Cs2SO3 (P-3m1) by DFT (r2SCAN) -> theoretical direct gap Eg^dir 4.76 eV
Cs3PaSn2S6 (C2/m, #12) by r2SCAN+rVV10 -> theoretical direct gap Eg^dir 1.35 eV, theoretical band gap in the presence of spin-orbit coupling 1.17 eV
CsV(PO4)2 (C2/m, #12) by hybrid DFT (HSE06) -> theoretical direct gap Eg^dir 2.31 eV, theoretical band gap in the presence of spin-orbit coupling 2.28 eV
Fr3NbTeS3 (R3m, #160) by r2SCAN+rVV10 -> theoretical direct gap Eg^dir 2.48 eV, theoretical band gap in the presence of spin-orbit coupling 2.26 eV, theoretical minimum direct band gap with spin-orbit coupling 2.31 eV
Sr5Mo2N7 (P-1, #2) by hybrid DFT (HSE06) -> theoretical direct gap Eg^dir 2.10 eV, theoretical band gap in the presence of spin-orbit coupling 2.09 eV
AgAl5Te8 (C2) by hybrid DFT (HSE06) -> theoretical direct gap Eg^dir 1.54 eV, theoretical band gap in the presence of spin-orbit coupling 1.37 eV, theoretical minimum direct band gap with spin-orbit coupling 1.37 eV
CaAs2P (P-1, #2) by hybrid DFT (HSE06) -> theoretical direct gap Eg^dir 0.26 eV, theoretical band gap in the presence of spin-orbit coupling 0.26 eV, theoretical minimum direct band gap with spin-orbit coupling 0.26 eV
K4CaUSi4O14 (P-4n2, #118) by hybrid DFT (HSE06) -> theoretical direct gap Eg^dir 4.12 eV, theoretical band gap in the presence of spin-orbit coupling 4.01 eV, theoretical minimum direct band gap with spin-orbit coupling 4.01 eV
PbFeCr2F8 (P-1, #2) by hybrid DFT (HSE06) -> theoretical direct gap Eg^dir 3.19 eV, theoretical band gap in the presence of spin-orbit coupling 2.64 eV
BaTiO3 (P6_3/mmc, #194) by hybrid DFT (HSE06) -> theoretical direct gap Eg^dir 3.32 eV, theoretical band gap in the presence of spin-orbit coupling 3.31 eV [measured: BaTiO3 (P4mm): smallest direct gap 3.05 eV (298 K, optical absorption), band gap 3.1 eV (bulk)]
Ba2SrTeO6 (Fm-3m, #225) by hybrid DFT (HSE06) -> theoretical direct gap Eg^dir 5.31 eV, theoretical band gap in the presence of spin-orbit coupling 5.31 eV, theoretical minimum direct band gap with spin-orbit coupling 5.31 eV
NaSi2N3 (Cmc2_1, #36) by hybrid DFT (HSE06) -> theoretical direct gap Eg^dir 5.83 eV, theoretical band gap in the presence of spin-orbit coupling 5.76 eV
Lu11Y5O24 (P1, #1) by hybrid DFT (HSE06) -> theoretical direct gap Eg^dir 5.42 eV, theoretical band gap in the presence of spin-orbit coupling 5.39 eV, theoretical minimum direct band gap with spin-orbit coupling 5.39 eV
MnFe3V2(PO4)6 (P1, #1) by hybrid DFT (HSE06) -> theoretical direct gap Eg^dir 3.09 eV
CsCuCl2 (R-3m, #166) by hybrid DFT (HSE06) -> theoretical direct gap Eg^dir 5.07 eV, theoretical band gap in the presence of spin-orbit coupling 4.80 eV
SnGe2Si (I-42d, #122) by hybrid DFT (HSE06) -> theoretical direct gap Eg^dir 1.05 eV, theoretical band gap in the presence of spin-orbit coupling 0.87 eV, theoretical minimum direct band gap with spin-orbit coupling 0.95 eV
Tl2MgSnS4 (I-42m, #121) by hybrid DFT (HSE06) -> theoretical direct gap Eg^dir 1.36 eV, theoretical band gap in the presence of spin-orbit coupling 1.15 eV, theoretical minimum direct band gap with spin-orbit coupling 1.15 eV
SrTh(CN2)3 (R3) by hybrid DFT (HSE06) -> theoretical direct gap Eg^dir 4.98 eV, theoretical band gap in the presence of spin-orbit coupling 4.75 eV, theoretical minimum direct band gap with spin-orbit coupling 4.98 eV
Cs3H2Br (P-3m1, #164) by hybrid DFT (HSE06) -> theoretical direct gap Eg^dir 3.75 eV, theoretical band gap in the presence of spin-orbit coupling 3.70 eV
C11H15LaO10 (P-1, #2) by hybrid DFT (HSE06) -> theoretical direct gap Eg^dir 4.02 eV, theoretical band gap in the presence of spin-orbit coupling 4.02 eV
Na2GeAs2 (Ibam, #72) by hybrid DFT (HSE06) -> theoretical direct gap Eg^dir 1.31 eV, theoretical band gap in the presence of spin-orbit coupling 1.03 eV
LaIrO5 (P-1) by hybrid DFT (HSE06) -> theoretical direct gap Eg^dir 1.18 eV
Tl3NdEr2S6 (C2/m, #12) by hybrid DFT (HSE06) (remark: 4f levels left out) -> theoretical direct gap Eg^dir 2.46 eV, theoretical band gap in the presence of spin-orbit coupling 1.99 eV, theoretical minimum direct band gap with spin-orbit coupling 2.30 eV
CsRb3Cu2As2 (Pm, #6) by hybrid DFT (HSE06) -> theoretical direct gap Eg^dir 1.63 eV, theoretical band gap in the presence of spin-orbit coupling 1.62 eV